We ran r2SCAN meta-GGA on Mg incorporated on the Ga sublattice (site 2 of 3) in monoclinic ordered In₀.₄Ga₀.₆P₀.₆As₀.₄ (space group No. 8) (1 in every 9 substituted) and found that its unit-cell edge length a is 7.018 Å, its cell parameter along the b axis is 4.056 Å, its unit cell dimension c is 16.76 Å, its mean dopant-site bond length (CN = 4) is 2.543 Å and its ΔV_atom/V_atom is 0.853 %. We ran r2SCAN meta-GGA on P incorporated on the Si sublattice (site 2 of 6) in trigonal GeSi₃C₃Sn (space group No. 156) (5.56% P doping) and found that its unit-cell edge length a is 3.395 Å, its unit cell dimension c is 22.67 Å, its mean dopant-site bond length (CN = 3) is 2.256 Å and its ΔV_atom/V_atom is 0.484 %. When Rh incorporated on the Si sublattice in hexagonal pentaniobium trisilicide (space group No. 193) (1 in every 12 substituted) is calculated with r2SCAN meta-GGA, the unit-cell edge length a is 7.564 Å, the unit cell dimension c is 5.242 Å, the mean dopant-site bond length (CN = 11) is 2.767 Å and the ΔV_atom/V_atom is 0.436 %. When orthorhombic Ga₇PAs₂Sb₄ (space group No. 44) is calculated with r2SCAN meta-GGA, the unit-cell edge length a is 4.181 Å, the cell parameter along the b axis is 4.182 Å and the unit cell dimension c is 41.18 Å. When Ni incorporated on the Zr sublattice in tetragonal dizirconium silicide (space group No. 140) (1 in every 16 substituted) is calculated with r2SCAN meta-GGA, the unit-cell edge length a is 6.548 Å, the unit cell dimension c is 5.303 Å, the mean dopant-site bond length (CN = 15) is 3.164 Å and the ΔV_atom/V_atom is -2.299 %. We ran rVV10 on triclinic H₂VSeO₅ (space group No. 2) and found that its unit-cell edge length a is 5.864 Å, its cell parameter along the b axis is 6.097 Å and its unit cell dimension c is 6.373 Å. We ran HSE06 hybrid DFT on monoclinic Ba₈Te₄PS₁₅ (space group No. 8) and found that its unit-cell edge length a is 14.49 Å, its cell parameter along the b axis is 13.38 Å and its unit cell dimension c is 9.566 Å. We ran rVV10 on Al incorporated on the Sn sublattice in tetragonal perovskite SnTiO₃ (space group No. 99) (25% Al doping) and found that its unit-cell edge length a is 3.856 Å, its unit cell dimension c is 4.648 Å, its mean dopant-site bond length (CN = 4) is 1.818 Å and its ΔV_atom/V_atom is 0.889 %.